clean Si(100)-p(2×2) with buckled dimers, F atom (bonded to Si of the surface; one of 2 alike) of reacted octafluorocyclobutane (split into C4F6 (with no bond to the surface) and 2 × F (on Si)), coverage 0.85 × 10¹⁴ cm⁻² by r²SCAN ΔSCF on r²SCAN+rVV10 geometries (remark: not checked against measurements; other products may be lower) → core-level F 1s binding-energy shift (relative to F bonded to C in gaseous C4F8) -4.28 eV, initial-state part of the F 1s shift (relative to F bonded to C in gaseous C4F8) -1.89 eV, final-state (screening) part of the F 1s shift (relative to F bonded to C in gaseous C4F8) -2.39 eV
bare MgO(100) surface, F atom (bonded to 5 Mg of the surface) of reacted CF2 (split into CO (with O from the slab, on Mg) and 2 × F (on Mg)), coverage 0.71 × 10¹⁴ cm⁻² by HSE06 ΔSCF on r²SCAN+rVV10 geometries (remark: not checked against measurements; other products may be lower) → core-level F 1s binding-energy shift (relative to F bonded to C in gaseous CF2) -5.46 eV
β-Ga₂O₃, fluorine-carbon pair (FO–CO), charge +1, on the O site with 3 Ga at 1.84 to 1.94 Å, atom: F with 3 Ga at 1.91 to 2.26 Å, part of the defect by PBEsol ΔSCF on r²SCAN geometries (remark: such values missed their lab check, which had only other elements) → core-level F 1s binding-energy shift (relative to F on O's site at charge +1) -0.18 eV
m-HfO₂, fluorine-fluorine pair (Fᵢ–Fᵢ), charge -2, atom: F with 3 Hf at 2.14 to 2.47 Å and 6 O at 2.25 to 2.60 Å, part of the defect by r²SCAN ΔSCF (remark: such values missed their lab check, which had only other elements) → core-level F 1s binding-energy shift (relative to F on O's site at charge +1) -2.27 eV, initial-state part of the F 1s shift (relative to F on O's site at charge +1) -2.10 eV, final-state (screening) part of the F 1s shift (relative to F on O's site at charge +1) -0.17 eV
clean Ru(0001), F atom (in C2H6FSi; bonded to Si, and to Ru of the surface) of reacted SiMe3F (split into C2H6FSi (on Ru) and CH3 (on Ru)), coverage 0.99 × 10¹⁴ cm⁻² by r²SCAN ΔSCF on r²SCAN+rVV10 geometries (remark: not checked against measurements; other products may be lower) → core-level F 1s binding-energy shift (relative to F bonded to Si in gaseous SiMe3F, after adding the adsorbate-free surface's work function) -1.61 eV, initial-state part of the F 1s shift (relative to F bonded to Si in gaseous SiMe3F, after adding the adsorbate-free surface's work function) 1.62 eV, final-state (screening) part of the F 1s shift (relative to F bonded to Si in gaseous SiMe3F, after adding the adsorbate-free surface's work function) -3.23 eV
α-cristobalite SiO₂ (101) with silanol number αOH = 4.9 nm⁻² (single silanols), F atom (in F4P; bonded to P; F-P 1.55 Å; one of 2 alike) of reacted PF5 (split into F4HOP (with OH from the slab, with no bond to the surface) and F (on Si)), coverage 0.61 × 10¹⁴ cm⁻² by HSE06 ΔSCF on r²SCAN+rVV10 geometries (remark: not checked against measurements; other products may be lower) → core-level F 1s binding-energy shift (relative to F bonded to P in gaseous PF5, the mean over its unlike such atoms) -1.15 eV
clean (001)-oriented C54 TiSi₂ surface, F atom (bonded to Ti of the surface; one of 2 alike) of reacted NF3 (split into N (on Si and Ti), F (on Si) and 2 × F (on Ti)), coverage 0.64 × 10¹⁴ cm⁻² by RPBE ΔSCF on r²SCAN+rVV10 geometries (remark: not checked against measurements; the thin slab distorts; the surface is metastable, as it has a lower form; other products may be lower) → core-level F 1s binding-energy shift (relative to F bonded to N in gaseous NF3, after adding the adsorbate-free surface's work function) -7.29 eV
bare α-Al2O3(0001), F atom (in C2F3O2; bonded to C, and to Al of the surface) of reacted CF3COOH (split into C2F3O2 (on Al) and H (on O)), coverage 0.73 per nm² by HSE06 ΔSCF on r²SCAN+rVV10 geometries (remark: not checked against measurements; other products may be lower) → core-level F 1s binding-energy shift (relative to F bonded to C in gaseous CF3COOH) -0.95 eV
bare NiSi(010), in the setting Pnma, whose b is the shortest axis, F atom (bonded to Si of the surface) of reacted CF3 (split into CF2 (on Si) and F (on Si)), coverage 0.89 per nm² by r²SCAN ΔSCF on r²SCAN+rVV10 geometries (remark: not checked against measurements; the thin slab distorts; the surface is metastable, as it has a lower form; other products may be lower) → core-level F 1s binding-energy shift (relative to F bonded to H in gaseous HF, after adding the adsorbate-free surface's work function) -4.68 eV, initial-state part of the F 1s shift (relative to F bonded to H in gaseous HF, after adding the adsorbate-free surface's work function) -0.09 eV, final-state (screening) part of the F 1s shift (relative to F bonded to H in gaseous HF, after adding the adsorbate-free surface's work function) -4.59 eV
bare RuAl(110) surface, F atom (bonded to Si, and to Al of the surface; one of 2 alike) of intact adsorbed SiF4, coverage 1.00 × 10¹⁴ cm⁻² by r²SCAN ΔSCF on r²SCAN+rVV10 geometries (remark: not checked against measurements; partly dissociated, with a bond stretched by over 18%; at best metastable, as a reacted form is lower) → core-level F 1s binding-energy shift (relative to F bonded to Si in gaseous SiF4, after adding the adsorbate-free surface's work function) -5.00 eV, initial-state part of the F 1s shift (relative to F bonded to Si in gaseous SiF4, after adding the adsorbate-free surface's work function) -1.04 eV, final-state (screening) part of the F 1s shift (relative to F bonded to Si in gaseous SiF4, after adding the adsorbate-free surface's work function) -3.96 eV
clean anatase TiO₂(101) surface, F atom (in C5HF6O2; bonded to C; one of 6 alike) of reacted hexafluoroacetylacetone (enol) (split into C5HF6O2 (on Ti) and H (on O)), coverage 0.86 × 10¹⁴ cm⁻² by HSE06 ΔSCF on r²SCAN+rVV10 geometries (remark: not checked against measurements; other products may be lower) → core-level F 1s binding-energy shift (relative to F bonded to C in gaseous Hhfac, 1.35 Å from its heavy neighbour) -1.00 eV
bare TiN(100), F atom (in C2F3O2; bonded to C; one of 3 alike) of reacted CF3COOH (split into C2F3O2 (on Ti) and H (on N)), coverage 0.86 per nm² by RPBE ΔSCF on r²SCAN+rVV10 geometries (remark: not checked against measurements; other products may be lower; the hole is probably overscreened in this small cell; a charge-transfer final state, so the main line may lie higher) → core-level F 1s binding-energy shift (relative to F bonded to C in gaseous CF3COOH, after adding the adsorbate-free surface's work function) -2.78 eV
bare AlN(101̄0) surface, F atom (bonded to Al of the surface; F-surface Al 1.67 Å; one of 2 alike) of reacted NF3 (split into N (on N) and 3 × F (on Al)), coverage 1.08 × 10¹⁴ cm⁻² by r²SCAN ΔSCF on r²SCAN+rVV10 geometries (remark: not checked against measurements; other products may be lower) → core-level F 1s binding-energy shift (relative to F bonded to N in gaseous NF3) -5.82 eV, initial-state part of the F 1s shift (relative to F bonded to N in gaseous NF3) -4.70 eV, final-state (screening) part of the F 1s shift (relative to F bonded to N in gaseous NF3) -1.12 eV
bare monoclinic ZrO2(-111), F atom (bonded to Zr of the surface; one of 2 alike) of reacted NF3 (split into NO (with O from the slab, with no bond to the surface) and 3 × F (on Zr)), coverage 0.75 per nm² by r²SCAN ΔSCF on r²SCAN+rVV10 geometries (remark: not checked against measurements; other products may be lower) → core-level F 1s binding-energy shift (relative to F bonded to N in gaseous NF3) -5.47 eV, initial-state part of the F 1s shift (relative to F bonded to N in gaseous NF3) -2.95 eV, final-state (screening) part of the F 1s shift (relative to F bonded to N in gaseous NF3) -2.52 eV
4H-SiC, vacancy-fluorine pair (VC–FC), 4H polytype, charge -1, on the C site with 4 Si at 1.89 Å, atom: F with 1 Si at 1.62 Å, part of the defect by r²SCAN ΔSCF (remark: such values missed their lab check, which had only other elements) → core-level F 1s binding-energy shift (relative to F on C's site at charge +1) -2.09 eV, initial-state part of the F 1s shift (relative to F on C's site at charge +1) -2.18 eV, final-state (screening) part of the F 1s shift (relative to F on C's site at charge +1) 0.09 eV
Si₂N₂O (space group Cmc2₁), vacancy-fluorine pair (VO–FO), charge +1, atom: F with 2 Si at 1.78 to 1.79 Å, part of the defect by PBEsol ΔSCF on r²SCAN geometries (remark: such values missed their lab check, which had only other elements) → core-level F 1s binding-energy shift (relative to F on O's site at charge +1) -0.03 eV